Computed values

crystal  symmetry  case  functional  remark  result
monoclinic HfO2  P21/c  interstitial H next to interstitial N, charge +2, C1 symmetry, local vibrational mode: the 2nd highest of 4, a bend or wag of H across its bond to N  r2SCAN meta-GGA  the structure may be metastable in r2SCAN  isotope shift of the harmonic wavenumber (¹⁸O in place of ¹⁶O at an O 1.43 Å from the defect's N) -2.7 cm-1
diamond cubic Si  -  point defect B$_{\mathrm{i}}$, charge +1, C3v symmetry, local vibrational mode: the only one  r2SCAN meta-GGA  -  isotope shift of the harmonic wavenumber (¹⁰B in place of ¹¹B at the defect's B) 30.1 cm-1; isotope shift of the harmonic wavenumber (³⁰Si in place of ²⁸Si at a Si 2.02 Å from the defect's B) -2.3 cm-1
4H-SiC  -  Vac$_{\mathrm{C}}$–H$_{\mathrm{i}}$ complex, 4H polytype, charge +1, Cs symmetry, local vibrational mode: the only one, mainly a stretch of Si-H  r2SCAN meta-GGA  may depend on the cell's size and k-points; rough, as the stretch pulls hard on its neighbours  isotope shift of the harmonic wavenumber (D in place of the defect's H) -443.9 cm-1; harmonic H/D wavenumber ratio (D in place of the defect's H) 1.377
β-Si$_3$N$_4$  P6$_3$/m  Al$_{\mathrm{Si}}$–Si$_{\mathrm{N}}$ complex, charge +2, C1 symmetry, local vibrational mode: the highest of 3, mostly of atoms other than the defect's Al, in a phonon gap  r2SCAN meta-GGA  its lab check passed, but had no case like this  isotope shift of the harmonic wavenumber (¹⁵N in place of ¹⁴N at an N 2.06 Å from the defect's Al) -12.6 cm-1